DFT results

When Hg4Cd3Se2Te5 (R3m) is calculated with Stillinger-Weber (force field) (remark: without LO-TO splitting), the highest optical phonon frequency at Γ is 236 cm-1.
When Cd6Co (#148) is calculated with DFT (PBEsol) (remark: without LO-TO splitting), the highest optical phonon frequency at Γ is 153 cm-1.